First-principles data

Within r²SCAN+rVV10, Si on Sb's site in rhombohedral Sb2Te3 (space group R-3m) is found to have a minimum Si–Te interatomic distance in charge state -1 of 2.78 Å and a Si off-site displacement, q = -1 of 0.02 Å.